Simulation summary

1. transition state for the gas-phase protolysis reaction Hf(CH3O)(OH)3 + H2O → Hf(OH)4 + CH3OH, singlet-state reaction: ωB97X-D3(BJ) unsigned imaginary frequency ν_i 797 cm⁻¹, Hirshfeld charge of the first reactant fragment 0.03 e
2. hexagonal Ru (ruthenium) (P63/mmc, No. 194), H_i-O_i defect pair, supercell with 96 lattice sites: r²SCAN (remark: not checked against measurements) maximum binding energy among the configurations examined (attraction positive) -0.004 eV
3. a-InGaZnO (In:Ga:Zn = 2:2:1), O atom (neighbours Ga at 1.83 Å (which has 4 O), Zn at 1.99 Å (4 O), In at 2.18 Å (6 O)), quenched sample no. 8, free of defects, convolved with a 1 eV broadening function, energies calibrated on the observed peak of ZnO: r²SCAN with half a core hole (remark: such values missed their lab check; a learned potential made the glass) oxygen K-edge photoabsorption onset (defined by σ reaching 0.25 Mb) 531.74 eV, center of mass of the O K-edge XAS spectrum between 528 and 548 eV 538.71 eV, position of the 1st of 2 absorption peaks at the O K edge 536.1 eV, O K-edge photoabsorption peak location (no. 2 of 2) 538.4 eV
4. a-InGaZnO (In:Ga:Zn = 3:2:1), O atom (bonded to 1 Ga and 2 Zn at 1.84 to 1.92 Å), non-defective cell, melt-quench realization 4: r²SCAN (remark: such values missed their lab check; a learned potential made the glass) ¹⁷O C_Q 5.30 MHz, η_Q 0.34
5. B at the Σ5 (210)[001] symmetric tilt grain boundary in bcc W, dopant on W site, 1.11 dopant atoms/nm²: PBEsol + SOC + Landauer transport (remark: the same calculation in r2SCAN missed its lab check on pure metals' clean boundaries; the solute changed the boundary's structure; the functionals differ widely on the added resistance; may not be converged) additional specific resistance due to the solute -0.17 fΩ m², specific resistance 1.42 fΩ m², mean electron reflection probability 52.9 %, Landauer–Büttiker conductance per unit area 0.3732 ×10¹⁵ S/m²
6. Si3H8* → SiH3SiH2* + SiH3* step on a mixed Co/Si-terminated CoSi(100) slab carrying 1.9 co-adsorbed Cp per nm², in-plane cell area 1.56 nm²: r²SCAN+rVV10//rev-vdW-DF2 (remark: the same calculation in rev-vdW-DF2 missed its lab check on clean surfaces' barriers; the slab's lower magnetic state isn't used; the clean surface's cell may differ in width) transition-state destabilization relative to the clean surface, both energies referenced to the gas (positive = less stable) 0.40 eV
7. wurtzite aluminum nitride (P63mc, No. 186), Mg replacing Al paired with H at an interstitial site, charge +1, spin 1/2, about Cs symmetry, nucleus: N with 4 Al at 1.88 to 1.90 Å, 2.93 Å from the atom with the most spin: r²SCAN on HSE06 geometries quadrupolar coupling constant C_Q for nitrogen-14 0.40 MHz, Voronoi atomic spin population ρ 0.063 electrons
8. beta-gallium oxide, S replacing O, off-site S on a threefold O site with two octahedral Ga neighbors, q = +2, no phonon scattering by free carriers, averaged over crystal directions: HSE06 (partly with r²SCAN force constants) + T-matrix and Boltzmann transport (remark: the same calculation in r2SCAN missed its lab check on dopants that give free carriers; the defect's scattering is probably a little low) lattice contribution to the thermal conductivity at room temperature with 1 × 10¹⁷ defects per cm³ 16.2 W/(m K), lattice thermal conductivity (LTC) with 1 × 10^18 defects/cm^3 at room temperature 16.2 W/(m K), phonon thermal conductivity at room temperature and a defect density of 1 × 10¹⁹ cm⁻³ 15.8 W/(m K), lattice thermal conductivity κ_L (300 K, 1e20 defects/cm³) 13.1 W/(m K), κ_ph (T = 300 K, n_def = 1 × 10²¹ cm⁻³) 7.28 W/(m K)
9. single Br atom inserted into amorphous TiSi, single model cell, deepest site, distances to Ti of 2.56, 2.58, 2.61, 2.62, 2.77, 2.83 Å: r²SCAN (remark: a most stable site has a host atom moved to another place, and a lower one may have been missed; a learned potential made the glass) partial charge on bromine from Bader analysis -0.91 e, est. partial vol. of Br 21.1 Å3, maximum atomic displacement in the host (occurring for Si) 3.54 angstrom
10. gas-phase protolysis Pt(CH3)2CpCl + HCl → Pt(CH3)CpCl2 + CH4: r²SCAN-D4//ωB97X-D3(BJ) (remark: the same calculation in ωB97M-V missed its lab check on transition metals' reaction enthalpies) enthalpy change from reactants to products at 298 K -51.9 kJ mol⁻¹
11. reaction Al(N(CH3)2)3* → Al(N(CH3)2)2* + N(CH3)2* on Al-terminated RuAl(100) precovered with 1.9 dmbd per nm², 1.61 nm² cell, dmbd: 2,3-dimethylbutadiene: rev-vdW-DF2 (remark: this method missed its lab check on clean surfaces' barriers; the layer rearranges into a higher form than its reference, and a lower one may exist) activation energy (E_a) relative to the adsorbed reactant state 1.48 eV, E_TS relative to the gas-phase reactant 0.77 eV
12. amorphous In-Ga oxide (In:Ga = 1:5), O atom (bonded to 1 In and 3 Ga; to 1 In and 2 Ga without the defect; 2.50 Å from the defect) at an O vacancy holding one H (charge -1; as H on metal; the missing O was bonded to 3 Ga; nearest metals Ga at 1.9 Å, Ga at 2.1 Å, Ga at 2.2 Å, Ga at 3.2 Å and Ga at 3.3 Å): LAK on r²SCAN geometries (remark: such values missed their lab check; a learned potential made the glass; metals trap two of the electrons, and in HSE06 such forms are almost never as stable as charge +1) ¹⁷O C_Q -2.70 MHz
13. cubic zinc selenide, Ge replacing Zn, net spin moment: 0 μB for charge +2, 1 μB for charge +1: HISS + one-dimensional multiphonon theory with HSE06 coupling (remark: from an extrapolated curve; other routes probably dominate; such values missed their lab check badly, and real capture can be far faster) direct NMP electron capture cross section, 300 K, charge state +2 2.1e-16 cm²
14. amorphous GaZnO_x (Ga/Zn = 2/1), O atom (neighbours Ga at 1.85 Å (which has 4 O), Ga at 1.85 Å (4 O), Zn at 2.02 Å (4 O)), non-defective cell, melt-quench realization 4: HSE06 ΔSCF on r²SCAN geometries (remark: not checked against measurements; a learned potential made the glass) O 1s binding energy relative to the average for oxygen in the defect-free film 0.00 eV
15. fragmentation of adsorbed SiHCl3 into adsorbed SiHCl2 and one chlorine adatom on the Si-terminated (111) face of C54 TiSi2 precovered with fluorine at an areal density of 13.2 atoms/nm², in-plane cell area 1.36 nm²: optB88-vdW//rev-vdW-DF2 (remark: the same calculation in rev-vdW-DF2 missed its lab check on clean surfaces' barriers; the surface itself rearranges; counts from the reactant's rearranged layer; the search may have missed a lower arrangement of the layer; may include a further rebuilding of the surface; the layer is metastable; further bonds break past the saddle) E_TS relative to the gas-phase reactant 2.09 eV, transition-state destabilization relative to the clean surface, both energies referenced to the gas (positive = less stable) 1.87 eV
16. cubic CuPd(111) slab (Pm-3m, No. 221), 15.5 Å slab cleaved between layers 0.86 Å apart to expose Cu and Pd on opposite faces, positions optimized in the 1×1 cell, copper lying 0.78 Å below the highest atom of the palladium face: r²SCAN out-of-plane displacement Δz from the bulk site (positive outward) -0.05 angstrom, displacement parallel to the surface from the ideal bulk site 0.00 angstrom, QTAIM atomic charge 0.22 e, d_min(Cu-Pd) 2.543 angstrom